First-principles data

At the SevenNet-l3i5 (machine-learned potential) level, orthorhombic PInO3 (Pnma) shows an energy of formation of -1.61 eV per atom. At the EAM (force field) level, tetragonal TiCoCu (I4mm) (+1.6% (001) biaxial strain) (remark: doubtful: it relaxed to a cell whose proportions differ from the given one's by over 8%) shows a volume of 13.5 Å³ per atom. At the hybrid DFT (HSE06) level, orthorhombic LaPtPd2Ga2 (Cmmm) shows a density of states within about 0.2 eV of the Fermi level of 0.381 states/eV per atom. According to DFT (r2SCAN), rhombohedral Mg3Zn2STe4 (R3m) (constrained to the Cd3Zn2STe4 lattice) has a calculated smallest direct gap of 1.192 eV. At the GFN1-xTB (tight binding) level, HfTi3O8 (Immm) (+1.6% uniaxial strain along [100], other dimensions held) shows a hole mass (harmonic mean over directions) of 0.789 m_e, an energy relative to the unstrained cell of 2.242 meV/atom and a uniaxial stress, positive in tension of 4.531 GPa. According to MACE-MPA-0 (machine-learned potential), tetragonal Pd8Cd (I4/mmm) has a shear modulus (Hill average) of 45.25 GPa, a Young's modulus (Hill average) of 122.2 GPa, an elastic constant C11 of 217.0 GPa, an elastic constant C12 of 71.65 GPa, an elastic constant C13 of 120.3 GPa and an elastic constant C33 of 167.1 GPa. According to DFT (r2SCAN), trigonal Ba3NiNb2O9 (P-3m1) (under uniaxial strain of -0.75% in the [11-20] direction) (remark: doubtful) has a hole mass (harmonic mean over directions) of 3.352 m_e. According to r2SCAN+rVV10, monoclinic CuSnS3 (P2_1/m) has an energy of formation of -0.34 eV per atom.